As measured, unstrained WO3 (P21/c) has an electron mass of 0.9 m_e (298 K, approximate value). When ReO3-type WO3 (-3% [001] uniaxial strain) is calculated with PBEsol (remark: doubtful), the electron effective mass is 0.23 m_0.
When m-HfO2 is calculated with r2SCAN, the electron effective mass is 1.37 m_0.
We ran rev-vdW-DF2 on a 2D sheet of GeTe (remark: doubtful) and found that its electron effective mass is 0.11 m_0.
When stannite Ag2ZnSiS4 is calculated with r2SCAN, the electron effective mass is 0.23 m_0.
We ran PBEsol on MgGa2GeN4 (Pmm2) and found that its electron effective mass is 0.18 m_0.
When Sr2HfZrO6 (P4/m) is calculated with PBE, the electron effective mass is 0.53 m_0.
We ran SCAN on Al2BP3 (P3m1) and found that its electron effective mass is 0.35 m_0.
We ran PBE on a 2D sheet of BiInSb4Te9 and found that its electron effective mass is 0.55 m_0.
We ran PBE on SiGe5N8 (Pm) and found that its electron effective mass is 0.27 m_0.
We ran PBEsol on GeSi2O6 (C2) (-0.8% [001] uniaxial strain) and found that its electron effective mass is 0.52 m_0.
We ran PBE+D3(BJ) on CdMgSSe (P3m1) and found that its electron effective mass is 0.16 m_0.
We ran rev-vdW-DF2 on W2Mo2Se3Te5 (P3m1) (remark: doubtful) and found that its electron effective mass is 0.57 m_0.
We ran PBEsol on HgZnS2 (P3m1) and found that its electron effective mass is 0.06 m_0.
We ran PBE on CsPbSnCl5 (Fmmm) (remark: doubtful) and found that its electron effective mass is 0.60 m_0.
When BaZr2O5 (C2/m) is calculated with PBE, the electron effective mass is 1.03 m_0.
When MgHfS3 (P4mm) is calculated with PBEsol (remark: doubtful), the electron effective mass is 0.35 m_0.